Calculated properties

ωB97M-V//ωB97X-D3(BJ) run on gas-phase ion-pair formation e⁻ + Hdmae → (CH3)2NCHCH2OH⁺ + H⁻ + e⁻, parent molecule: 2-dimethylaminoethanol (remark: not checked against measurements) finished: Eth (thermochemical, 0 K) = 8.42 eV